{"formula": "beryllium", "sg": "No. 194", "xc": "r²SCAN", "net magnetization [μB per atom]": 0.00}
{"formula": "CsLiPb2Te3", "sg": "R3m", "xc": "r2SCAN+rVV10", "net magnetization [μB per atom]": 0.00}
{"formula": "Ti3In4", "sg": "P4/mbm", "xc": "GGA-PBEsol", "net magnetization [μB per atom]": 0.00}
{"formula": "As3 Ba1 Be4", "sg": "No. 123", "xc": "r²SCAN", "net magnetization [μB per atom]": 0.00}
{"formula": "double perovskite Ba2CdTeO6", "xc": "HSE06", "net magnetization [μB per atom]": 0.00}
{"formula": "AgAuCl2", "sg": "C2/m", "xc": "optB86b-vdW", "net magnetization [μB per atom]": 0.00}
{"formula": "Cr1 N3 Rb3", "sg": "No. 12", "xc": "r²SCAN", "net magnetization [μB per atom]": 0.00}
{"formula": "Cd1 P2 Sn2", "sg": "No. 141", "xc": "r²SCAN", "net magnetization [μB per atom]": 0.00}
{"formula": "Ca1 Cs1 O4 Ta1", "sg": "No. 11", "xc": "r²SCAN", "net magnetization [μB per atom]": 0.00}
{"formula": "Na2 O1 P2 Zr2", "sg": "No. 139", "xc": "r2SCAN+rVV10", "net magnetization [μB per atom]": 0.00}
{"formula": "Be1 Cd4 S5", "sg": "No. 82", "xc": "HSE06", "net magnetization [μB per atom]": 0.00}
{"formula": "F6 Mn2 Ni1", "sg": "No. 146", "xc": "PBE+U", "net magnetization [μB per atom]": 0.22}
{"formula": "Ba2 Nb1 O6 Ta1", "sg": "No. 225", "xc": "r²SCAN", "remark": "the magnetic order is undecided", "net magnetization [μB per atom]": 0.00}
{"formula": "BiSeI", "sg": "Pnma", "xc": "r2SCAN+D4", "net magnetization [μB per atom]": 0.00}
{"formula": "AgHg3SbO6", "sg": "R-3c", "xc": "r²SCAN", "net magnetization [μB per atom]": 0.00}
{"formula": "As2 K2 P1", "sg": "No. 12", "xc": "GGA-PBE", "net magnetization [μB per atom]": 0.00}
{"formula": "Cs2 F6 Rb1 Y1", "sg": "No. 2", "xc": "r²SCAN", "net magnetization [μB per atom]": 0.00}
{"formula": "F2 H5 In1 N2", "sg": "No. 8", "xc": "HSE06+D3", "net magnetization [μB per atom]": 0.00}
{"formula": "Ac1 Sr1 Tl2", "sg": "No. 225", "xc": "GGA-PBE", "net magnetization [μB per atom]": 0.00}
{"formula": "Cs2 O7 Sr1 Ta2", "sg": "No. 15", "xc": "r²SCAN", "net magnetization [μB per atom]": 0.00}
{"formula": "potassium methanoate", "sg": "No. 63", "xc": "r²SCAN", "net magnetization [μB per atom]": 0.00}
{"formula": "vacancy-ordered double perovskite potassium hexachlorotitanate(IV)", "xc": "r2SCAN+rVV10", "net magnetization [μB per atom]": 0.00}
{"formula": "Ac1 Ga2 H1", "sg": "No. 156", "xc": "r²SCAN", "net magnetization [μB per atom]": 0.00}
{"formula": "LiBa(CO3)F", "sg": "P-6", "xc": "r2SCAN+rVV10", "net magnetization [μB per atom]": 0.00}